At the r2SCAN level, monoclinic Tl3AgCr4O14 (space group C2/c, monoclinic) shows an electron occupation of the 6s subshell per thallium atom of 1.9, a centroid of the occupied Tl 6s PDOS (E_VBM = 0) of -2.50 eV, an electron occupation of the 6p subshell per thallium atom of 0.4, a centroid of the occupied Tl 6p PDOS (E_VBM = 0) of -3.71 eV, an electron occupation of the 4d subshell per silver atom of 9.7 and a centroid of the occupied Ag 4d PDOS (E_VBM = 0) of -1.47 eV.
According to r2SCAN, RhPd2Sn4 (space group R-3m) has an electron occupation of the 4d subshell per rhodium atom of 8.5, a centre of gravity of the occupied Rh 4d states with respect to the Fermi energy of -2.36 eV, an electron occupation of the 4d subshell per palladium atom of 9.3, a centre of gravity of the occupied Pd 4d states with respect to the Fermi energy of -3.64 eV, an electron occupation of the 5s subshell per tin atom of 1.5 and a centre of gravity of the occupied Sn 5s states with respect to the Fermi energy of -7.37 eV.
At the r2SCAN level, tetragonal MnFe4B2P (space group I4/mcm, tetragonal) shows an electron occupation of the 3d subshell per manganese atom of 5.8, a centre of gravity of the occupied Mn 3d states with respect to the Fermi energy of -2.76 eV, an electron occupation of the 3d subshell per iron atom of 6.8, a centre of gravity of the occupied Fe 3d states with respect to the Fermi energy of -2.93 eV, an electron occupation of the 2p subshell per boron atom of 2.8 and a centre of gravity of the occupied B 2p states with respect to the Fermi energy of -5.02 eV.
According to r2SCAN, monoclinic AgAuSn3 (space group C2/c, monoclinic) has an electron occupation of the 5p subshell per tin atom of 2.6 and a centre of gravity of the occupied Sn 5p states with respect to the Fermi energy of -3.25 eV.
According to r2SCAN, rhombohedral IrSi64 (space group R-3m, rhombohedral) has an electron occupation of the 5d subshell per iridium atom of 8.4, a centre of gravity of the occupied Ir 5d states with respect to the Fermi energy of -2.91 eV, an electron occupation of the 3p subshell per silicon atom of 2.8 and a centre of gravity of the occupied Si 3p states with respect to the Fermi energy of -3.90 eV.
According to r2SCAN, rhombohedral LaNi4Ge2 (space group R-3m, rhombohedral) has an electron occupation of the 4s subshell per germanium atom of 1.4, a centre of gravity of the occupied Ge 4s states with respect to the Fermi energy of -9.22 eV, an electron occupation of the 4p subshell per germanium atom of 3.1 and a centre of gravity of the occupied Ge 4p states with respect to the Fermi energy of -3.49 eV.
According to r2SCAN, monoclinic MgIn2 (space group P2/m, monoclinic) has an electron occupation of the 5s subshell per indium atom of 1.3, a centre of gravity of the occupied In 5s states with respect to the Fermi energy of -5.08 eV, an electron occupation of the 5p subshell per indium atom of 2.3 and a centre of gravity of the occupied In 5p states with respect to the Fermi energy of -3.32 eV.
At the r2SCAN level, tetragonal Fe6GaGe (space group P4/mmm, tetragonal) shows an electron occupation of the 3d subshell per iron atom of 6.8, a centre of gravity of the occupied Fe 3d states with respect to the Fermi energy of -2.75 eV, an electron occupation of the 4s subshell per gallium atom of 1.3, a centre of gravity of the occupied Ga 4s states with respect to the Fermi energy of -7.73 eV, an electron occupation of the 4p subshell per gallium atom of 2.7 and a centre of gravity of the occupied Ga 4p states with respect to the Fermi energy of -4.06 eV.
At the r²SCAN+rVV10 level, triclinic C12H20Cl2N2OPt (space group P-1, triclinic) shows an electron occupation of the 2p subshell per carbon atom of 2.9, a centroid of the occupied C 2p PDOS (E_VBM = 0) of -5.15 eV, an electron occupation of the 2p subshell per oxygen atom of 4.2, a centroid of the occupied O 2p PDOS (E_VBM = 0) of -4.72 eV, an electron occupation of the 3p subshell per chlorine atom of 5.5 and a centroid of the occupied Cl 3p PDOS (E_VBM = 0) of -2.32 eV.
At the r2SCAN level, RhIrZnSn (space group F-43m) shows an electron occupation of the 5s subshell per tin atom of 1.3, a centre of gravity of the occupied Sn 5s states with respect to the Fermi energy of -9.41 eV, an electron occupation of the 5p subshell per tin atom of 2.9 and a centre of gravity of the occupied Sn 5p states with respect to the Fermi energy of -5.15 eV.
At the r2SCAN level, tetragonal Y2Ni3PtGa4 (space group P-4m2, tetragonal) shows an electron occupation of the 4d subshell per yttrium atom of 2.0, a centre of gravity of the occupied Y 4d states with respect to the Fermi energy of -2.57 eV, an electron occupation of the 3d subshell per nickel atom of 8.9, a centre of gravity of the occupied Ni 3d states with respect to the Fermi energy of -1.88 eV, an electron occupation of the 5d subshell per platinum atom of 8.9 and a centre of gravity of the occupied Pt 5d states with respect to the Fermi energy of -3.86 eV.
According to r2SCAN, monoclinic Bi2CuSbO6 (space group P2_1/c, monoclinic) has an electron occupation of the 5s subshell per antimony atom of 0.7, a centroid of the occupied Sb 5s PDOS (E_VBM = 0) of -9.41 eV, an electron occupation of the 5p subshell per antimony atom of 1.1, a centroid of the occupied Sb 5p PDOS (E_VBM = 0) of -6.25 eV, an electron occupation of the 2p subshell per oxygen atom of 5.0 and a centroid of the occupied O 2p PDOS (E_VBM = 0) of -4.11 eV.